## bare Mo(110) vs. the (0001) face of β-Si3N4 with 6.0 OH and 6.0 NH per nm², initial uptake of MoCl5 after the inhibitor acetylacetone (enol) (100 Pa; a layer with a one-molecule gap in each cell wherever it stays), gas-phase precursor at a pressure of 10 Pa
transition-state theory on r²SCAN+rVV10 (no better than guessing on published processes) results
remark: this method missed its lab check on sticking probabilities; first steps on ideal surfaces, not a film's selectivity; the slab has a lower form; this approach missed its lab check on selectivity; uptake on Mo(110) may be too high; uptake on hydroxylated Si3N4 may be too high
log10 of the uptake rate on Mo(110) over that on hydroxylated Si3N4 at 400 °C: 4.8
log10 of the uptake rate on Mo(110) over that on hydroxylated Si3N4 at 550 °C: 4.7